Computed values

[RPBE ΔSCF on r2SCAN+rVV10 geometries] bare CoSi2(111), ending in a Si-Co-Si trilayer, Br atom (bonded to Si and Co of the surface) of reacted TiBr4 (split into Br3Ti (on Co and Si) and Br (on Co and Si)), coverage 0.91 per nm² (remark: not checked against measurements; other products may be lower): Br 3d5/2 BE shift (after adding the work function of the surface without adsorbates, reference: Br attached to Ti in TiBr4 vapor) = -1.69 eV
[r2SCAN ΔSCF on r2SCAN+rVV10 geometries] bare monoclinic-phase HfO2 (-111) substrate, Br atom (bonded to 2 Hf of the surface) of reacted Br2 (split into Br (on Hf) and Br (on O)), coverage 0.76 per nm² (remark: not checked against measurements; other products may be lower): Br 3d5/2 binding energy shift relative to Br bonded to Br in gas-phase Br2 = -3.77 eV, initial-state contribution to the Br 3d5/2 core-level shift relative to Br bonded to Br in gas-phase Br2 = -2.03 eV, final-state contribution to the Br 3d5/2 core-level shift relative to Br bonded to Br in gas-phase Br2 = -1.74 eV
[PBEsol ΔSCF on r2SCAN+rVV10 geometries] amorphous Si3N4 (F: 4.3 nm⁻², NH: 4.3 nm⁻²), Br atom (no bond to the surface; accepting 2 H bonds from N) of reacted HBr (split into Br (with no bond to the surface) and H (on N)), coverage 0.86 per nm² (remark: not checked against measurements; one small patch, and a learned potential made the glass; the surface is metastable, as it has a lower form; other products may be lower): chemical shift ΔE_b of the bromine 3d5/2 binding energy relative to bromine bonded to hydrogen in HBr vapour = -5.25 eV
[PBEsol ΔSCF on r2SCAN+rVV10 geometries] uncovered (110) face of tungsten, Br atom (bonded to 3 W of the surface; one of 2 alike) of reacted TiBr4 (split into Br2Ti (on W) and 2 × Br (on W)), coverage 0.88 per nm² (remark: not checked against measurements; other products may be lower): Br 3d5/2 BE shift (after adding the work function of the surface without adsorbates, reference: Br attached to Ti in TiBr4 vapor) = -1.16 eV